Simulation summary

* AlH(CH<sub>3</sub>)<sub>2</sub>_ad on the NiAl(110) facet terminated by both Al and Ni and already bearing CH<sub>3</sub> at a surface density of 7.5 nm⁻², 0.94 nm² cell: rev-vdW-DF2 (remark: the layer rearranges into a lower form than its reference; an adsorbed state may be short-lived) minimum adsorbate–surface Al–Ni distance 2.56 Å, shortest adsorbate-surface Al-Al bond length 2.87 Å, minimum adsorbate–surface H–Ni distance 1.54 Å, max. Al-C bond length (adsorbate) 2.02 Å, Al-H bond length of the adsorbed species 1.85 Å